With DD-PBE0, we obtain for N on O's site in amorphous In-Ga-Zn oxide (In:Ga:Zn = 1:1:2) (at an O site originally bonded to Ga at 1.79 Å, Ga at 1.85 Å, Zn at 1.94 Å, Fermi level at the conduction band minimum, against ½N2 and ½O2) (remark: a learned potential made the glass; not checked against measurements, and a related check on crystals missed; a single hole may be bound too weakly; one site in one model) a charged-state formation energy (q = 0) of 4.65 eV.
With LDA on r2SCAN+rVV10 geometries, we obtain for the Ru/o-Hf0.5Zr0.5O2/Ru stack in short circuit ((111)-oriented Pca2_1 film, (0001)-oriented metal) (6 cation planes thick, ordered alloy, hcp Ru strained to fit the film, abrupt single-domain model, polarization counted from cubic fluorite, with 1 O removed for each outermost cation at its top interface, polarized toward the top interface) (remark: not checked against measurements) an electron barrier shift ΔΦe at the upper interface (nonstoichiometric minus stoichiometric) of -0.51 eV.